With RPBE, we obtain for adsorbed CH2 on bare Co(0001) (intact molecule, surface coverage 1.19 nm^-2) (remark: the same calculation in r2SCAN+rVV10 missed its lab check) a binding energy to the surface (negative if bound) of -3.55 eV.
Calculations on a freestanding 0.23 nm (110) film of Ta (tantalum) [Im-3m] (1-atom-thick layer) with PBEsol on rescaled r2SCAN geometries (remark: this method missed its lab check on elements' work functions) yield a work function of 4.89 eV.
Calculations on boron-doped Al0.67Sc0.33N, hexagonal BN-like polymorph with planarity enforced, 16.7% cation-site doping (in-plane cell vectors of the wurtzite phase's (0001) plane scaled by +2% biaxial strain, one special quasi-random Al24Sc16B8N48 cell) with r2SCAN meta-GGA (remark: not checked against measurements) yield a total energy difference with respect to the wurtzite-phase film of 210.5 meV per formula unit.
Calculations on the Ruddlesden-Popper phase Sr2TiO4 ((001) film, 0% epitaxial strain, I4/mmm structure) with HSE06 on r2SCAN+rVV10 geometries (remark: not checked against measurements) yield a theoretical energy gap of 3.5 eV.
Calculations on Ru(acac) adsorbed on Ru(10-15) (acac: acetylacetonate) with RPBE//rev-vdW-DF2 (remark: the same calculation in rev-vdW-DF2 missed its lab check) yield a ΔE_form (ref. Ru(s), CH4(g), H2O(g), H2(g)) of 5.77 eV.
Calculations on phosphorus substituting for aluminum in sapphire (alumina) (q = +2, point group C3) with RPBE at r2SCAN's lattice yield an average distance between the defect P atom and 3 neighboring O atoms of 1.698 Å.
With PBE0-D3(BJ)//ωB97X-D3(BJ), we obtain for the gas-phase dissociative electron attachment e⁻ + SiMe2(iBu) → SiMe(iBu) + CH3⁻ (remark: not checked against measurements) a thermodynamic threshold (T = 0 K) of 2.89 eV.
Calculations on H on O's site in monoclinic ZrO2 [P21/c] (threefold O site, charge +1, no free-carrier scattering, 1e20 defects/cm³, averaged over directions) with PBEsol (partly with r2SCAN force constants) + T-matrix and Boltzmann transport (remark: the same calculation in r2SCAN missed its lab check on dopants that give free carriers; the host's anharmonic force constants fit less well than usual) yield a lattice thermal conductivity κ_L at 300 K in the mass-only approximation for defect scattering of 10.7 W/mK.
With CCSD(T)//ωB97X-D3(BJ), we obtain for the gas-phase dissociative ionization e⁻ + Hf(OH) → Hf⁺ + OH + 2 e⁻ (remark: not checked against measurements; an atom's spin-orbit lowering may be too small) a thermodynamic threshold (T = 0 K) of 12.17 eV.
With r2SCAN+rVV10, we obtain for Al(OEt)3 adsorbed on bare Cu(111) (intact molecule, surface coverage 0.67 nm^-2) a sum of the net atomic Bader charges over the adsorbate of 0.01 e and a ΔΦ of -0.51 eV.
With r2SCAN-D4/SMD//B3LYP-D4, we obtain for the aqueous cleavage of the Ge-Ge bond of GeH2(GeH3)-GeH3 (a cluster model of germanium) by F⁻ with NH4⁺ (with 3 extra waters treated explicitly, 1 mol L⁻¹ preassembled etchant, direct pathway involving no adduct) (remark: this method missed its lab check; ωB97M-V's barriers for Ge and SiGe are far above those from measured etch rates) a free energy of activation ΔG_act (25 °C, max. rise from reactants or any prior minimum) of 149.3 kJ mol⁻¹ and a log10 of the pseudo-first-order Eyring rate constant per bond in s⁻¹ at 25 °C and 1 mol/L preassociated etchant of -13.4.
Calculations on an isolated pair of neutral Na and Zn atoms (lowest electronic state found, relative to the separate atoms) with scalar-relativistic Hartree-Fock (remark: not checked against measurements) yield an energy relative to the separated atoms at R = 1 Å of 54.95 eV, an energy relative to the separated atoms at R = 1.1 Å of 35.02 eV, an energy relative to the separated atoms at R = 1.2 Å of 23.21 eV, an energy relative to the separated atoms at R = 1.3 Å of 16.04 eV, an energy relative to the separated atoms at R = 1.4 Å of 11.53 eV and an energy relative to the separated atoms at R = 1.5 Å of 8.572 eV.
With RPBE on r2SCAN geometries, we obtain for aluminum substituting for nitrogen in Ti2CN [I4_1/amd] (ordered phase of the alloy) (remark: not checked against measurements) a dissolution energy of Al with bulk Al and N2 as reference states of 6.94 eV.
Calculations on an isolated pair of neutral Ti and Y atoms (lowest electronic state found, spin-unrestricted) with scalar-relativistic ωB97M-V (remark: unlike r2SCAN's) yield a N_α − N_β at R = 0.3 Å of 1, a N_α − N_β at R = 1.4 Å of 1, a N_α − N_β at R = 2 Å of 1 and a N_α − N_β at R = 2.2 Å of 1.
With transition-state theory on ωB97M-V//r2SCAN+rVV10, we obtain for bis(ethylcyclopentadienyl)ruthenium adsorbed on a full inhibitor layer of trichloro(propyl)silane (bound by Si(nPr)Cl3 + H* → SiC3H7Cl2* + HCl; 2.6 per nm²), less one molecule per cell, on amorphous Si3N4 surface with 4.3 NH2 nm⁻² and 4.3 NH nm⁻² (supercell area of 1.16 nm²) (remark: not checked against measurements; one patch of a glass that a learned potential made; the slab has a lower form; with estimated vibrations) an activation energy for molecular desorption from the Arrhenius equation at 250 °C of 0.77 eV, a lg(k_des/s⁻¹), molecular desorption, T = 150 °C of 9.0, a lg(k_des/s⁻¹), molecular desorption, T = 250 °C of 10.8 and a lg(k_des/s⁻¹), molecular desorption, T = 350 °C of 12.0.
With rev-vdW-DF2, we obtain for HMe-amd adsorbed on Ni/Si-terminated NiSi(111) (HMe-amd: N,N'-dimethylacetamidine) (remark: this method missed its lab check on binding energies) a free energy of adsorption with harmonic vibrational contributions at 200 °C and 10 Pa of -0.89 eV, a free energy of adsorption with harmonic vibrational contributions at 300 °C and 10 Pa of -0.57 eV and a free energy of adsorption with harmonic vibrational contributions at 400 °C and 10 Pa of -0.25 eV.
With r2SCAN meta-GGA, we obtain for HfAu3 [Pmmn] (axes a < c < b) a unit-cell parameter a of 4.823 Å, a b-axis length of 6.061 Å and a length of lattice vector c of 4.916 Å.
With HSE06 hybrid DFT, we obtain for phosphorus substituting for oxygen in c-indium oxide (charge state +5, P relaxed off-center, resembling an interstitial–vacancy pair) a shortest P–O distance among the neighbors of P and of its initial site of 1.56 Å, a P–O distance for the 2nd to 3rd nearest O atoms among the neighbors of P and of its initial site of 1.57 Å, a shortest P–In distance among the neighbors of P and of its initial site of 2.50 Å, a P–In distance for the 2nd nearest In atom among the neighbors of P and of its initial site of 3.00 Å, a P–In distance for the 3rd nearest In atom among the neighbors of P and of its initial site of 3.02 Å and an interatomic distance between P and the 4th nearest of the indium atoms neighboring it or its starting position of 3.97 Å.
Calculations on an ordered monolayer of the thiol C6H6S (R-SH → RS* + H*, R = phenyl, H* on a surface anion) on bare (001) surface of the monoclinic polymorph of WO3 (2-molecule cell, 3.69 molecules/nm²) with r2SCAN+rVV10 on rev-vdW-DF2 geometries (remark: this kind of calculation missed its lab check; such changes were mostly too negative; protons moved, so the layer isn't quite the equation's product) yield a surface-dipole contribution to the work function change on coating (vacuum-level step, no band bending) of -1.85 eV.
With DFT (PBEsol), we obtain for a (001)-oriented SrTiO3/BaTiO3 perovskite superlattice (3 and 1 cation planes in turn, stress-free, space group Pc, pseudocubic axes a ≤ b) (remark: the same calculation in PBEsol on the r2SCAN+rVV10 structure missed its lab check) an optical dielectric constant ε_opt (E ∥ a) of 6.13, a relative permittivity at optical frequencies for E ∥ b of 6.13 and a high-frequency dielectric constant along c of 6.17.
Calculations on a surface Co atom (bonded to 7 Si, and to Zr of the adsorbate; 0.6 Å below the adsorbate-free surface's top heavy atom; one of 3 alike) beside intact adsorbed Zr(NMe2)4 on clean Si-Co-Si trilayer-terminated CoSi2(111) (adsorption density 0.91 nm⁻²) with RPBE ΔSCF on r2SCAN+rVV10 geometries (remark: its lab check passed, but had no case like this; its calibration, in a metal, may not carry over) yield a Co 2p3/2 BE (vs. E_F, one-point calibration to experiment) of 778.45 eV.
With RPBE//r2SCAN+rVV10, we obtain for the reaction Mg* + 2 Cl* + CH4(g) → Mg vacancy + MgCl(CH3)(g) + HCl(g) at a top Mg atom (originally bonded to 5 Cl) on MgCl2(10-14) slab (cell area 1.56 nm²) (remark: r2SCAN+rVV10 missed its lab check on which materials etch) an overall energy of reaction per atom etched of 4.08 eV.
With HSE06 (relaxed in HSE06), we obtain for chlorine incorporated in place of oxygen in an amorphous Ga-Zn-O network (Ga-to-Zn ratio of 2 to 1) (at an O site with original Ga–O bond lengths of 1.84, 1.86 and 1.87 Å) (remark: a learned potential made the glass; not checked against measurements; one site in one model; the ion has left its site, so it's more like an interstitial near a neutral vacancy) a (+/-) thermodynamic transition level below the conduction band edge of 0.60 eV.
With r2SCAN-D4//ωB97X-D3(BJ), we obtain for the gas-phase dissociative ionization e⁻ + SiH2(NEt2)2 → SiH2(NEt2) + NEt2⁺ (rearranged) + 2 e⁻ (remark: not checked against measurements) a thermodynamic threshold (T = 0 K) of 8.81 eV.